| Crystal | Space group | Theory | Result | measured |
|---|---|---|---|---|
| Ba4LaCrTi4O15 | Cmmm | r²SCAN+U | max. atomic-sphere spin moment m_s 2.37 μB | - |
| HfPd2Au2 | C2/m | r2SCAN | absorptive part of the interband relative permittivity at 0.5 eV 53; absorptive part of the interband relative permittivity at 0.75 eV 35; absorptive part of the interband relative permittivity at 1 eV 21; absorptive part of the interband relative permittivity at 1.25 eV 16; absorptive part of the interband relative permittivity at 1.5 eV 15; absorptive part of the interband relative permittivity at 2 eV 20 | - |
| Al2Te3 | Cc | HSE06 | calculated band gap 2.1 eV | Al2Te3 (phase not stated): band gap 2.4 eV |
| HfTi2Ni2Pd2As4 | Pm | r2SCAN | nearest-neighbour bond length d(Ni–As) 2.40 Å; nearest-neighbour bond length d(Pd–As) 2.43 Å; nearest-neighbour bond length d(Ti–As) 2.51 Å; nearest-neighbour bond length d(Hf–As) 2.66 Å | - |
| Sc3Hg4Cd | R-3m | r2SCAN | unscreened plasma energy of the conduction electrons 3.41 eV; lowest principal unscreened plasma frequency 3.09 eV; lowest-energy plasmon 11.93 eV; Q_LSP (−ε′/ε″) at 633 nm 0.10; solar absorptance α_s (opaque) 41 %; luminous transmittance T_lum for a 10 nm thin film 25 % | - |
| CsPO2F2 (caesium difluorophosphate) | Pnma | r2SCAN | ⟨V_Bader⟩(Cs) 36.4 Å^3; ⟨V_Bader⟩(P) 3.1 Å^3; ⟨V_Bader⟩(O) 20.0 Å^3; ⟨V_Bader⟩(F) 17.1 Å^3 | - |
| PaSi2 | P6/mmm | r2SCAN | unscreened plasma frequency 4.76 eV; RMS Fermi velocity 4.18 ×10⁵ m/s; resistivity–mean free path product (ρλ) 9.70 ×10⁻¹⁶ Ω m²; smallest principal plasma frequency 3.59 eV; plasma frequency along the direction where it is highest 5.25 eV; resistivity–mean free path product along the best axis 8.17 ×10⁻¹⁶ Ω m² | - |
| La3Al2Ge4 | C2/m | r2SCAN | 5d-projected local density of states at the Fermi level per eV per lanthanum atom 0.43; 4f-projected local density of states at the Fermi level per eV per lanthanum atom 0.14; 3p-projected local density of states at the Fermi level per eV per aluminum atom 0.22; 4s-projected local density of states at the Fermi level per eV per germanium atom 0.077; 4p-projected local density of states at the Fermi level per eV per germanium atom 0.22 | - |
| Li2CuCdF6 | C2/c | r²SCAN+U | μ_0M 0.097 T | - |
| La2ScCu3Ge4 | P-4m2 | r2SCAN | resistivity–mean free path product along the worst axis 167 ×10⁻¹⁶ Ω m² | - |
| C10H22MgO2 | C2/c | r²SCAN+rVV10 | magnitude of e²qQ/h at the O site 11.6 MHz; highest pure quadrupole resonance frequency of oxygen 3.20 MHz | - |
| Ti2CrB2 | P4/mbm | r2SCAN | net magnetization 0.0 Bohr magnetons per atom | - |
| CaLaAgTeSe2 | Cmcm | r2SCAN | band gap E_g neglecting spin-orbit coupling (r2SCAN) 1.47 eV | - |
| YSc2Ru | Cmcm | r2SCAN | 4d-projected local density of states at the Fermi level per eV per yttrium atom 0.92; 3d-projected local density of states at the Fermi level per eV per scandium atom 0.93; 4d-projected local density of states at the Fermi level per eV per ruthenium atom 0.24 | - |
| Nb6CrGa | Pm-3 | r2SCAN | E_form -0.1 eV per atom | - |
| Sc7BCl12 | R3 | r2SCAN | bulk modulus divided by modulus of rigidity 1.34; longitudinal wave speed c_L 4.82 km s⁻¹; sound velocity v_T (shear mode) 2.95 km s⁻¹; average sound speed v_avg 3.25 km s⁻¹; Debye temperature T_D 345 K; glass limit of κ_lat 0.76 W/m·K | - |